DFT results

## a 2-atom Ta cluster on monolayer MoSe2, lowest form found, unreacted with the surface
HSE06+D3(BJ)//r²SCAN+rVV10 results
remark: the same calculation in r2SCAN+rVV10 missed its lab check; rests on an intact structure that is metastable against reacting with the surface; the flat form isn't level
island binding energy per atom with respect to well-separated adatoms (> 0 if bound): 1.01 eV
detachment energy of one atom to an isolated adatom: 2.03 eV
E<sub>b</sub> = (E<sub>slab</sub> + n E<sub>atom</sub> − E<sub>cluster</sub>/slab)/n: 3.53 eV

## zircon-type ZrSiO<sub>4</sub>, P-N pair (P<sub>Si</sub>–N<sub>O</sub>), charge -1, spin 1/2, about C1 symmetry, nucleus: Si with 4 O at 1.61 to 1.63 Å, 3.68 Å from the atom with the most spin
r²SCAN on HSE06 geometries results
remark: this charge is never the stable one; the isotropic part lacks core polarization
²⁹Si isotropic hyperfine coupling constant: -0.72 MHz
axial spin-dipolar term b of the ²⁹Si A-tensor (A∥ = a<sub>iso</sub> + 2b): -0.59 MHz